## ordered HgS0.25Se0.5Te0.25 [P1], aluminum atom occupying a mercury lattice site (next to 1 S, 1 Se and 2 Te), substitution level 1/16
r2SCAN results
unit-cell parameter a: 4.404 Å
lattice parameter b: 7.583 Å
unit cell dimension c: 7.602 Å
average bond length at the dopant site (4 nearest neighbors): 2.497 Å
relative variation of the volume per atom: -0.407 %

## As2 In1 Rb1 Zn1 [C2/m], cadmium atom occupying a zinc lattice site, substitution level 1/6
r2SCAN results
unit-cell parameter a: 13.85 Å
lattice parameter b: 4.326 Å
unit cell dimension c: 10.02 Å
average bond length at the dopant site (4 nearest neighbors): 2.707 Å
relative variation of the volume per atom: 1.392 %

## hexagonal tungsten silicide, arsenic atom occupying a tungsten lattice site, substitution level 1/9
r2SCAN results
unit-cell parameter a: 4.640 Å
unit cell dimension c: 6.606 Å
average bond length at the dopant site (10 nearest neighbors): 2.696 Å
relative variation of the volume per atom: 2.546 %

## Co4 Ir2 Pt1 [C2]
r2SCAN results
unit-cell parameter a: 4.492 Å
lattice parameter b: 18.60 Å
unit cell dimension c: 2.688 Å
theoretical density: 15.05 g/cm³
nearest-neighbor distance averaged over all atoms: 2.573 Å
average distance from Pt to its 12 nearest neighbors: 2.654 Å

## Bi2 La1 Y1 [R-3m]
r2SCAN results
unit-cell parameter a: 4.596 Å
unit cell dimension c: 22.45 Å
theoretical density: 7.834 g/cm³
nearest-neighbor distance averaged over all atoms: 3.220 Å
minimum atomic pair distance r_min: 3.193 Å

## ordered Zr0.75Ti0.25N [C2/m], oxygen atom occupying a nitrogen lattice site (next to 2 Ti and 4 Zr), 12.5% O substitution
r2SCAN results
unit-cell parameter a: 10.58 Å
lattice parameter b: 3.200 Å
unit cell dimension c: 5.524 Å
average bond length at the dopant site (6 nearest neighbors): 2.344 Å
relative variation of the volume per atom: 0.327 %

## B1 Pt3 [P6_322]
r2SCAN results
unit-cell parameter a: 5.045 Å
unit cell dimension c: 4.972 Å

## Mg5 Pt1 Rh4 [P4/mmm], zinc atom occupying a platinum lattice site, substitution level 1/4
r2SCAN results
unit-cell parameter a: 3.115 Å
unit cell dimension c: 15.39 Å
average bond length at the dopant site (8 nearest neighbors): 2.780 Å
relative variation of the volume per atom: 0.491 %